r²SCAN+rVV10//rev-vdW-DF2 run on atomic I adsorbed on Ni/Si-terminated NiSi(111) precovered with 0.6 iPr-dad per nm², 1.54 nm² cell, iPr-dad: 1,4-diisopropyl-1,4-diazabutadiene (remark: the same calculation in rev-vdW-DF2 missed its lab check on clean surfaces) finished: adsorption energy E_ads (negative = bound) = -3.02 eV
binary-encounter-Bethe (BEB) theory on G0W0 levels//ωB97X-D3(BJ) run on gaseous Si(OH)2, name: dihydroxosilicon (remark: not checked against measurements) finished: electron-impact total ionization cross section (TICS) at 70 eV = 7.05 Å², electron-impact total ionization cross section (TICS) at 100 eV = 6.97 Å², electron-impact total ionization cross section (TICS) at 200 eV = 5.70 Å², electron-impact total ionization cross section (TICS) at 500 eV = 3.43 Å², electron-impact total ionization cross section (TICS) at 1000 eV = 2.10 Å²
DFT-r2SCAN run on amorphous Ga2O3 (a-Ga2O3), O atom (bonded to 3 Ga; 3.28 Å from the defect) at interstitial H (charge -1; as a hydroxyl; nearest metals Ga at 2.5 Å, Ga at 2.6 Å, Ga at 3.1 Å, Ga at 3.1 Å and Ga at 3.2 Å) (remark: such values missed their lab check; a learned potential made the glass; metals trap two of the electrons; includes a lasting rearrangement of the glass) finished: NQCC C_Q for ¹⁷O = 6.24 MHz, η_Q = 0.20
PBEsol (partly with r²SCAN force constants) + T-matrix run on 2H-AlN, Re_Al, uncharged (remark: not checked against measurements) finished: first (lowest) phonon-scattering resonance frequency, from phase shifts, whether sharp or broad = 3.4 THz